We ran r2SCAN on NpScRa2O6 in Fm-3m and found that its V/N is 15.8 Å³ per atom.
When Mg2AgK3Cl9 in C2/m is calculated with r2SCAN+rVV10, the V/N is 24.7 Å³ per atom.
We ran r2SCAN on Ta2Mn3Se8 in Pbam and found that its V/N is 23.3 Å³ per atom.
We ran r2SCAN on Np4US10 in I4/m and found that its V/N is 22.9 Å³ per atom.
When TiCsSbO4 in P21/m is calculated with r2SCAN+rVV10, the V/N is 19.4 Å³ per atom.
When MgCr2Pd9 in P4/mmm is calculated with r2SCAN, the V/N is 14.9 Å³ per atom.
We ran r2SCAN on AgRh5Sc2B2 in P4/mbm and found that its V/N is 13.6 Å³ per atom.
We ran r2SCAN on Rh6MoTi in P4/mmm and found that its V/N is 14.0 Å³ per atom.
We ran r2SCAN+rVV10 on C38H38O2 in P-1 and found that its V/N is 8.6 Å³ per atom.
When Co6Hf5Sc in Immm is calculated with r2SCAN, the V/N is 15.8 Å³ per atom.
We ran r2SCAN+rVV10 on In2HgTe2 in P21/m and found that its V/N is 30.1 Å³ per atom.
We ran r2SCAN on CoNbTi in Cmcm and found that its V/N is 15.2 Å³ per atom.
When InSrCsBr6 in P312 is calculated with r2SCAN+rVV10, the V/N is 41.3 Å³ per atom.
We ran r2SCAN on Ca3MgAl3Ge2 in P-62m and found that its V/N is 22.1 Å³ per atom.
We ran r2SCAN on Cu6MgSc5 in Immm and found that its V/N is 16.7 Å³ per atom.
We ran r2SCAN+rVV10 on Sr4S3 in R-3m and found that its V/N is 31.2 Å³ per atom.